Zr8C2O (1 1 1) surface (C2/m, #12) / r2SCAN / surface energy per unit area: 1.86 J m⁻²
praseodymium holmium silicide (Pr2HoSi2) (P4/mbm, #127), (2 2 1) slab / r2SCAN / surface energy per unit area: 1.26 J m⁻²
intermetallic La3PtSn3 (1 0 -1) surface (C2/m, #12) / r2SCAN / surface energy per unit area: 0.80 J m⁻²
Sc3SbTe2 (01-15) surface (R-3m, #166) / PBEsol / surface energy per unit area: 0.78 J m⁻²